Simulation summary

Q: What does RPBE on r²SCAN geometries give for the vanadium interstitial in TaSi<sub>2</sub> (#180) (remark: not checked against measurements)?
A: The dissolution energy of V, referenced to bulk V is 3.47 eV.

Task: estimate the PBEsol on rescaled r²SCAN geometries result for S trapped at a vacancy of C in TiC (Fm-3m) (S next to 6 Ti, including the vacancy's formation, S taken from S2 gas, removed C referred to the pure element) (remark: not checked against measurements).
Answer: solution energy E<sub>sol</sub> excluding zero-point energy -1.12 eV and ZPE-corrected solution energy (ZPE from r2SCAN) -1.06 eV

Q: What does RPBE on rescaled r²SCAN geometries give for B bound to the C vacancy in V<sub>2</sub>AlC (#194) (B next to 6 V, including the vacancy's formation, B taken from α-rhombohedral B, removed C referred to the pure element) (remark: not checked against measurements)?
A: The solution energy E<sub>sol</sub> excluding zero-point energy is 0.72 eV.

Task: estimate the r2SCAN result for N bound to the O vacancy in IrO<sub>2</sub> (#136) (N next to 3 Ir and 1 O, including the vacancy's formation, N taken from NH3 with release of H2, removed O referred to the pure element) (remark: not checked against measurements).
Answer: solution energy E<sub>sol</sub> excluding zero-point energy 2.94 eV and dissolution energy including zero-point vibrational energy 2.54 eV